{"compound": "Hf6Al2N", "space_group": "Fm-3m", "system": "(111) surface, 10.0 Å film", "method": "DFT (r2SCAN)", "workfunction [eV]": 4.24}
{"compound": "CaCuGa₂Pd", "space_group": "I4̄m2", "method": "hybrid DFT (HSE06)", "electronic DOS in a window of about ±0.2 eV centered on the Fermi energy [states/eV per atom]": 0.359}